Task: estimate the r2SCAN meta-GGA result for the (11-20) surface of AlBN2 (R3m) (11.4 Å film) (remark: doubtful: the cells may differ in a second way, such as a distortion that only some of them made, so their differences needn't come from the stated change).
Answer: surface energy 0.28 J/m²

Task: estimate the HSEsol result for the (11-20) surface of Al2CS (R3m) (10.4 Å film).
Answer: computed band gap 1.67 eV

Q: What does DFT-LDA give for Al3BN4 (No. 187) (remark: doubtful: it relaxed to a cell whose proportions differ from the given one's by over 8%)?
A: The energy of mixing from BN and AlN in the P-6m2 structure is 467.1 meV/atom.

Task: estimate the DFT (PBEsol) result for the neutral Al vacancy (V_{Al}) (12-fold site) in La3Al11 (No. 12) (28-atom cell, La-rich growth conditions).
Answer: formation energy 0.87 eV

Task: estimate the DFT (PBE) result for SrAl2Si2(11-20) (No. 164) (4.2 Å thick).
Answer: electron affinity 3.07 eV

Task: estimate the r2SCAN meta-GGA result for In-site Hg (Hg_{In}) (3-fold site) in In2CS (No. 160) (x_Hg = 12.5%).
Answer: computed gap between filled and empty levels 0.000 eV

Q: What does DFT (PBE) give for orthorhombic OsB2(1 0 0) (8.7 Å thick)?
A: The mean distance to the nearest neighbour is 1.895 Å, the distance between the film's outermost nuclei is 7.073 Å and the shortest distance between two atoms is 1.713 Å.

Q: What does HSE06@PBE give for an ultrathin sheet of SnPS3?
A: The electron affinity is 3.92 eV.

Task: estimate the r²SCAN+rVV10 result for an ultrathin sheet of ordered W0.5Mo0.5Se2 (No. 59) (1L nanosheet).
Answer: electron affinity 3.77 eV

Task: estimate the RPBE result for the (11-20) surface of WC-type NbN (P-6m2) (5.9 Å film).
Answer: work function 3.88 eV
Measurements on NbN (phase not stated) find a work function of 3.92 eV.

Q: What does MACE-MPA-0 (machine-learned potential) give for the neutral O vacancy (V_{O}) in Ge2N2O (No. 8) (30-atom cell, chemical potentials of the pure elements)?
A: The formation energy is 3.65 eV.

Task: estimate the MS2 result for HfN(10-10) (No. 194) (10.9 Å thick) (remark: doubtful: it includes the strain energy of another functional's geometry).
Answer: surface energy 2.40 J/m²